Simulation summary

A two-dimensional crystal of Pt2S3Se was studied in DFT (PBEsol), where its electron affinity equals 4.5 eV.
the Cs4RuO4(001) surface (I4/m) (11.8 Å film) was studied in HSEsol (remark: not the ground state), where its electron affinity equals 1.0 eV.
the BaVSn2F8(010) surface (P-1) (11.0 Å film) was studied in HSE06 hybrid DFT, where its electron affinity equals 2.0 eV.
the Ba5P4(001) surface (Cmce) (12.5 Å film) was studied in HSE06 hybrid DFT, where its electron affinity equals 1.1 eV.
the KScSe2(11-20) surface (R-3m) (5.9 Å film) was studied in r²SCAN+rVV10, where its electron affinity equals 3.0 eV.
Within DFT (PBEsol), the MgCd2SSe2(100) surface (Imm2) (12.6 Å film) is found to have an electron affinity of 4.3 eV.
Within r2SCAN meta-GGA, a neutral bismuth-on-iodine antisite in a sheet of Bi2O2BrI (24-atom cell) (remark: doubtful) is found to have an electron affinity of 5.4 eV.
the cubic Ba2CaWO6(110) surface (5.9 Å film) was studied in DFT (PBEsol), where its electron affinity equals 2.1 eV.
the CsAlH2(100) surface (Cmcm) (11.9 Å film) was studied in DFT (PBEsol), where its electron affinity equals 1.8 eV.
Within r2SCAN meta-GGA, the LaLuO3(11-20) surface (P3m1) (7.5 Å film) is found to have an electron affinity of 1.0 eV.
the Pb4SnSeTe4(11-20) surface (R-3m) (4.5 Å film) was studied in optB88-vdW, where its electron affinity equals 3.6 eV.
Within HISS, the HNiOCl(010) surface (R3m) (4.9 Å film) is found to have an electron affinity of 3.4 eV.
A (100) slab of KCuO2 (about 9 Å thick, with Rb for the outermost K) was studied in HISS, where its electron affinity equals 2.1 eV.
the ZnGaBi(110) surface (F-43m) (4.6 Å film) was studied in r2SCAN meta-GGA, where its electron affinity equals 4.1 eV.
Within DFT (PBEsol), the K3BAs2(110) surface (C2/c) (12.6 Å film) is found to have an electron affinity of 1.6 eV.
Within DFT (PBEsol), the (100) surface of RbBaBr3 (Pmmn) (4.9 Å film) is found to have an electron affinity of 2.2 eV.
Within r²SCAN+rVV10, the SrTcO3(100) surface (C2/m) (12.2 Å film) is found to have an electron affinity of 3.0 eV.
Within HSE06 hybrid DFT, the RbScO2(110) surface (I-42d) (6.3 Å film) is found to have an electron affinity of 1.3 eV.
Within vdW-DF-cx, the (11-20) surface of GaAl4AsSb4 (R3m) (8.6 Å film) is found to have an electron affinity of 4.2 eV.
the GeO2(001) surface (C2/m) (15.1 Å film) was studied in SOGGA, where its electron affinity equals 5.5 eV.
A two-dimensional crystal of Mo4Se7S (R3m) (1 layer) was studied in LDA+SOC (remark: doubtful), where its electron affinity equals 4.0 eV.
Within HSE06 hybrid DFT, the (010) surface of K2SrCd2O4 (C2/m) (5.6 Å film) is found to have an electron affinity of 1.9 eV.
the HgZnSeTe(100) surface (Pmn2_1) (6.4 Å film) was studied in DFT (PBEsol), where its electron affinity equals 4.0 eV.
Within DFT-LDA, the GeSi2(100) surface (I4_1/amd) (7.8 Å film, hydrogen-capped) is found to have an electron affinity of 3.3 eV.
the InSnBr3(11-20) surface (R3c) (11.9 Å film) was studied in r2SCAN meta-GGA (remark: doubtful: the cells may differ in a second way, such as a distortion that only some of them made, so their differences needn't come from the stated change), where its electron affinity equals 3.5 eV.
Within DFT (PBEsol), the K2TlBr3(010) surface (Immm) (16.3 Å film) is found to have an electron affinity of 1.8 eV.
The (101) surface of BaPbCl4 (P4/mmm) (8.2 Å film) was studied in DFT (PBEsol), where its electron affinity equals 3.5 eV.
Within HSE06 hybrid DFT, the BaMoF6(11-20) surface (R-3m) (11.2 Å film) is found to have an electron affinity of 5.0 eV.
A sheet of La2PbI2 (R-3m) (1 layer) was studied in rVV10, where its electron affinity equals 4.2 eV.
Within r2SCAN meta-GGA, the K2HSBr(010) surface (P2_1/m) (14.4 Å film) is found to have an electron affinity of 1.3 eV.
A two-dimensional crystal of WMoSSe3 (P2/m) (2 layers) was studied in optB86b-vdW, where its electron affinity equals 4.2 eV.
Within N12-SX, the Ge2Si3(100) surface (C2/c) (8.7 Å film, hydrogen-capped) is found to have an electron affinity of 3.0 eV.